Simulation summary

Formula & Symmetry & Theory & Result \\
\hline
Ti$_4$VBi$_2$ & I4/mcm & DFT-r2SCAN & imaginary part of the dielectric constant due to interband transitions at 3 eV 17; imaginary part of the dielectric constant due to interband transitions at 5 eV 8.8 \\
BaIr$_4$Ge$_6$ & Fmm2 & DFT-r2SCAN & imaginary part of the dielectric constant due to interband transitions at 0.5 eV 8.5; imaginary part of the dielectric constant due to interband transitions at 0.75 eV 7.6; imaginary part of the dielectric constant due to interband transitions at 1 eV 11; imaginary part of the dielectric constant due to interband transitions at 1.25 eV 9.5; imaginary part of the dielectric constant due to interband transitions at 1.5 eV 13; imaginary part of the dielectric constant due to interband transitions at 2 eV 17 \\
Na$_2$PdH$_2$ & I4/mmm & DFT-r2SCAN & imaginary part of the dielectric constant due to interband transitions at 3 eV 2.3; imaginary part of the dielectric constant due to interband transitions at 5 eV 2.3 \\
SrCa$_2$Pd & Cmcm & DFT-r2SCAN & imaginary part of the dielectric constant due to interband transitions at 0.5 eV 74; imaginary part of the dielectric constant due to interband transitions at 0.75 eV 50; imaginary part of the dielectric constant due to interband transitions at 1 eV 31; imaginary part of the dielectric constant due to interband transitions at 1.25 eV 21; imaginary part of the dielectric constant due to interband transitions at 1.5 eV 13; imaginary part of the dielectric constant due to interband transitions at 2 eV 6.2 \\
Ir$_2$ZnAl$_8$ & C2/m & DFT-r2SCAN & imaginary part of the dielectric constant due to interband transitions at 3 eV 23; imaginary part of the dielectric constant due to interband transitions at 5 eV 9.6 \\
Y$_3$Rh$_2$PtIn$_3$ & P-62m & DFT-r2SCAN & imaginary part of the dielectric constant due to interband transitions at 3 eV 13; imaginary part of the dielectric constant due to interband transitions at 5 eV 6.9 \\
Sr2CaMg5 & I4/mmm & DFT-r2SCAN & imaginary part of the dielectric constant due to interband transitions at 0.5 eV 65; imaginary part of the dielectric constant due to interband transitions at 0.75 eV 29; imaginary part of the dielectric constant due to interband transitions at 1 eV 22; imaginary part of the dielectric constant due to interband transitions at 1.25 eV 22; imaginary part of the dielectric constant due to interband transitions at 1.5 eV 16; imaginary part of the dielectric constant due to interband transitions at 2 eV 11 \\
Hf$_4$SbAsP$_2$ & P-6m2 & DFT-r2SCAN & imaginary part of the dielectric constant due to interband transitions at 0.5 eV 58; imaginary part of the dielectric constant due to interband transitions at 0.75 eV 43; imaginary part of the dielectric constant due to interband transitions at 1 eV 35; imaginary part of the dielectric constant due to interband transitions at 1.25 eV 30; imaginary part of the dielectric constant due to interband transitions at 1.5 eV 24; imaginary part of the dielectric constant due to interband transitions at 2 eV 15 \\